Calculated properties

Sr2GaNbO6 in Fm-3m / PBE0, of the electrons alone, at long wavelengths / Δn 0.000 / refractive index n 2.031
CsYZnS3 in Cmcm / PBEsol / G-modulus 19 GPa / modulus of elasticity in tension 47 GPa